Simulation summary

Ir(111)-(2×2) with 0.25 ML of O in fcc sites, Cl atom (bonded to Ge; 2.1 Å above the adsorbate-free surface's top heavy atom; one of 2 alike) of intact adsorbed GeCl4, surface coverage 0.98 nm⁻² by RPBE ΔSCF on r2SCAN+rVV10 geometries (remark: its lab check passed, but had no case like this; at best metastable, as a reacted form is lower) -> core-level Cl 2p3/2 binding energy (from the Fermi level, calibrated to one measured line) 198.28 eV
monoclinic hafnia in P21/c, no. 14, scandium–copper complex (Sc(Hf)–Cu(i)), charge +1, spin 1/2, about C1 symmetry, nucleus: Cu with 4 O at 1.90 to 1.93 Å, 1 Sc at 2.51 Å and 1 Hf at 2.59 Å, part of the defect and with the most spin by DD-PBE0 on HSE06 geometries -> net spin on the atom (in its Voronoi cell) 0.633 electrons
AlH(CH3)2(ads) → AlH(CH3)(ads) + CH3(ads) on the Al-terminated (110) surface of Al3Ta at a CH3O precoverage of 8.6 nm⁻², supercell area of 1.4 nm² by optB88-vdW//rev-vdW-DF2 (remark: the same calculation in rev-vdW-DF2 missed its lab check on clean surfaces' barriers; the layer has a lower arrangement that the search missed; the surface itself rearranges; the layer rearranges into a higher form than its reference, and a lower one may exist; only an estimate, as no saddle converged; it binds differently on the clean surface) -> energy of the transition state less that on the clean surface, both relative to the gas 1.53 eV
diamond (carbon), substitutional iridium (IrC), q = -1, defect density 1×10²⁰ cm⁻³, without phonon-carrier scattering by HSE06 (partly with r2SCAN force constants) + T-matrix and Boltzmann transport (remark: the same calculation in r2SCAN missed its lab check on dopants that give free carriers; from a small supercell, whose images affect the defect strongly; the force constants are rough) -> mean phonon-defect scattering rate from the force-constant change alone (4 THz) 1.5 ns⁻¹, mean phonon-defect scattering rate from the force-constant change alone (6 THz) 9.6 ns⁻¹, mean phonon-defect scattering rate from the force-constant change alone (8 THz) 45 ns⁻¹, mean phonon-defect scattering rate from the force-constant change alone (12 THz) 270 ns⁻¹, mean phonon-defect scattering rate from the force-constant change alone (16 THz) 180 ns⁻¹, mean phonon-defect scattering rate from the force-constant change alone (24 THz) 110 ns⁻¹
gaseous ZnEt(OtBu), name: (tert-butoxo)(ethyl)zinc by binary-encounter-Bethe (BEB) theory on G0W0 levels//ωB97X-D3(BJ) (remark: not checked against measurements) -> total electron-impact ionization cross section at 10 eV 0.105 Å², total electron-impact ionization cross section at 12 eV 0.685 Å², total electron-impact ionization cross section at 15 eV 2.73 Å², total electron-impact ionization cross section at 20 eV 7.46 Å², total electron-impact ionization cross section at 30 eV 14.5 Å², total electron-impact ionization cross section at 50 eV 20.5 Å²
α-quartz SiO2(0001) with 9.7 F per nm², after adsorbing 0.7 HF per nm², removal of one surface atom as SiF4(g), 1.44 nm² cell by HSE06//r2SCAN+rVV10 (remark: not checked against measurements; a rebuilt layer, which a real surface needn't reach; an upper bound) -> removal energy (at the easiest site found, with any ligands taken from the surface) 1.24 eV
gas-phase protolysis RuCp2 + CH3C(O)OH → Ru(CH3C(O)O)Cp + CpH by r2SCAN-D4//ωB97X-D3(BJ) (remark: the same calculation in ωB97M-V missed its lab check on activation energies; the saddle lies below the separated products) -> activation enthalpy at 298 K (from separated reactants, singlet path) 177.0 kJ/mol
a-InGaO (In:Ga = 1:2), Ga atom (neighbours O at 1.79, 1.82 and 1.84 Å; H at 1.63 Å; nearest metal In at 3.06 Å; 1.63 Å from the defect) at interstitial H (charge -1; as H on metal; nearest metals Ga at 1.6 Å, In at 1.9 Å, Ga at 2.9 Å, Ga at 3.3 Å and In at 3.6 Å) by LAK on r2SCAN geometries (remark: such values missed their lab check; a learned potential made the glass; usually not the lowest form at this charge) -> quadrupole coupling C_Q of ⁷¹Ga 15.7 MHz, field-gradient asymmetry η 0.27
alpha-AlF$_3$ in R$\bar{3}$c, substitutional Bi on the Al site by r2SCAN with HSE06 band edges (remark: spin-orbit coupling matters here, and is left out; the host's gap may be too narrow) -> transition level above valence band (+1/0) 2.52 eV, transition level below conduction band (+1/0) 8.00 eV
rearranged form of amorphous Al2O3 with F, one impact of a neutral 25 eV Ar atom, incident along the normal, on a line that passes 1.32 Å from F 0.7 Å above the top and 1.45 Å from Al 0.5 Å below the top, slab at 0 K, depths below the host's highest atom, negative above it by r2SCAN molecular dynamics (remark: one trajectory, not a mean; a learned potential made the glass) -> kinetic energy of the slab (at 194.5 fs) 7.08 eV
the reaction (CH3)2NNH2* → CH3N(CH2)NH2* + H* on Ru(0001) precovered with 2.9 PF3 per nm², 1.02 nm² cell by harmonic transition-state theory on rev-vdW-DF2 (remark: this method missed its lab check on clean surfaces' barriers; any barrier to entering the layer is left out; may be too fast, as any rise to the separated fragments isn't counted) -> log10 of the reaction probability per collision from the gas (300 °C, if the layer doesn't block it) 0.0
CuAl2 (copper dialuminide) in I4/mcm, no. 140, substitutional Mn-Mn pair on Cu sites, θ phase, supercell of 96 sites, pair separation 4.84 Å versus 4.79 Å between the ideal lattice sites, 1 common host neighbour, antiferromagnetic alignment by RPBE on rescaled r2SCAN geometries (remark: not checked against measurements; the functionals find different magnetic states) -> binding energy (positive if they attract) -0.022 eV
an O vacancy with added NH near the interface of amorphous HfO2 on amorphous In2O3, 2.4 Å into the amorphous In2O3 from interface 1 by HSE (remark: one site in one model; a metastable level; the glass itself may hold the carrier; the passivant doesn't stay bonded at the defect; the defect moves or rebonds away from this site; includes a wider rearrangement of the stack; this method missed its lab check) -> transition level above valence band of amorphous In2O3 (+5/+4) 1.65 eV
Cl interstitial in amorphous InGaZnO4 (cooling rate 270 K/ps), average over sites by r2SCAN + transition-state theory (remark: a learned potential made the glass; not checked against measurements; a lower hop is often missed; one hop doesn't show how mobile it is) -> log10 of the lowest-barrier hop's rate per second (charge -1, Cl moves to another place, at 100 °C) 0.3, log10 of the lowest-barrier hop's rate per second (charge -1, Cl moves to another place, at 250 °C) 3.8, log10 of the lowest-barrier hop's rate per second (charge -1, Cl moves to another place, at 400 °C) 5.8
bare Pt(111), C atom (in C5MoO5; bonded to O and Mo) of reacted Mo(CO)6 (split into C5MoO5 (on Pt) and CO (on Pt)), coverage 0.94 per nm² by PBEsol ΔSCF on r2SCAN+rVV10 geometries (remark: its lab check passed, but had no case like this; other products may be lower; a charge-transfer final state, so the main line may lie higher) -> core-level C 1s binding energy (from the Fermi level, calibrated to one measured line) 285.85 eV
Ni(dmap)2/SiH3N(CH3)2 thermal ALD of NiSi on Ni/Si-terminated NiSi(010) (b < a < c setting), doses: 10 Pa for 2 s then 100 Pa for 10 s, with 5 s purges, dmap: 1-dimethylamino-2-propoxide by a mean-field microkinetic model on r2SCAN+rVV10//rev-vdW-DF2 (worse than guessing on published processes) (remark: this model missed its lab check; growth from the precursor alone may be false; the precursor already loosens a ligand as it lands; the model has no sink for the precursor's carbon, so any that stays limits growth; saturation is unsure, as dense layers rebuild the surface; self-limited growth, off the film's composition, with solid Si3N4 favoured; the amount may depend on the film's assumed reach) -> net Ni growth per cycle (100 °C) 26 atoms/nm², net Si growth per cycle (100 °C) 52 atoms/nm²
Co(CO)3(NO) adsorbed on CoSi2(110) exposing both Co and Si atoms by r2SCAN+rVV10//rev-vdW-DF2 (remark: the same calculation in rev-vdW-DF2 missed its lab check; a bond is so stretched that an adsorbate may be little more than its pieces; a ligand is bound by another atom than usual) -> adsorption energy (negative if bound) -2.78 eV, formation energy (against Co(s), CH4(g), H2O(g), NH3(g) and H2(g)) 7.27 eV
Cl/TaSi2(10-12) (adatom, Si-terminated surface, preadsorbed I at 6.5 nm⁻²), supercell area of 1.53 nm² by RPBE//rev-vdW-DF2 (remark: the same calculation in rev-vdW-DF2 missed its lab check on clean surfaces; the surface itself rearranges; the search may have missed a lower arrangement of the layer) -> adsorption energy (negative if bound) -1.99 eV, change in adsorption energy from the clean surface (positive if weaker) 1.12 eV
the reaction SiH3CH3* → CH3* + SiH3* on Si-terminated tetragonal MoSi2(112) precovered with 5.6 I per nm², 1.24 nm² cell by RPBE//rev-vdW-DF2 (remark: the barrier may be far too high, as the path may not begin at the reactant's lowest pose; the surface itself rearranges; the layer rearranges into a higher form than its reference, and a lower one may exist; the search may have missed a lower arrangement of the layer) -> energy of the transition state relative to the gas-phase reactant 3.47 eV
a-GaZnO (Ga:Zn = 1:2), O atom (neighbours Ga at 1.91 Å (which has 4 O), Zn at 2.00 Å (4 O), Zn at 2.00 Å (4 O), Zn at 2.04 Å (4 O)), defect-free, melt-quenched sample 5, broadened by 1 eV, energy scale aligned to the experimental peak of ZnO by r2SCAN with half a core hole (remark: not checked against measurements; a learned potential made the glass) -> peak cross-section of the O K-edge absorption (1st of 3 peaks) 1.03 Mb, peak cross-section of the O K-edge absorption (2nd of 3 peaks) 1.03 Mb, peak cross-section of the O K-edge absorption (3rd of 3 peaks) 1.12 Mb
ZrF4 (β polymorph), (-111) surface, reaction Zr* + 4 F* + 3 Ga(NMe2)3(g) → Zr vacancy + ZrF(NMe2)3(g) + 3 GaF(NMe2)2(g) at a top Zr atom (originally bonded to 6 F), 1.80 nm² supercell by HSE06-D3(BJ)//r2SCAN+rVV10 (remark: r2SCAN+rVV10 missed its lab check on which materials etch) -> overall reaction energy per atom removed 3.72 eV
amorphous mixed oxide of indium, gallium and zinc in the atomic proportions 5:1:6, O atom (bonded to 3 In and 1 Zn; 3.11 Å from the defect) at interstitial H (charge -1; as H on metal; nearest metals Zn at 1.7 Å, In at 1.9 Å, Zn at 2.2 Å, Zn at 3.3 Å and In at 3.5 Å) by HSE06 on r2SCAN geometries (remark: such values missed their lab check; a learned potential made the glass; usually not the lowest form at this charge; the sign means little, as η is near 1) -> quadrupole coupling C_Q of ¹⁷O -1.78 MHz
silicon-I, selenium–tellurium complex (SeSi–TeSi), spin magnetic moments of 0 and 1 μB in charge states +2 and +1, respectively by r²SCAN (remark: such values missed their lab check) -> emission width at 0 K (electron capture at charge +2) 0.05 eV, emission width at 0 K (hole capture at charge +1) 0.06 eV
amorphous In-Ga oxide (In:Ga = 1:5), O atom (bonded to 3 Ga; 2.30 Å from the defect) at interstitial H (charge -1; as H on metal; nearest metals Ga at 1.7 Å, Ga at 1.8 Å, Ga at 2.7 Å, Ga at 3.2 Å and Ga at 3.2 Å) by r²SCAN (remark: not checked against measurements; a learned potential made the glass; usually not the lowest form at this charge; without the cell's charged background, about 0.2 eV higher per unit of positive charge; with the core hole its sign may differ) -> initial-state O 1s binding-energy shift (relative to its element's mean in the defect-free film) -0.11 eV, initial-state O 1s binding-energy shift (relative to the same atom without the defect) -0.66 eV